Simulation summary

- Ba3MgGe2 in Ibam: HISS theoretical band gap 0.57 eV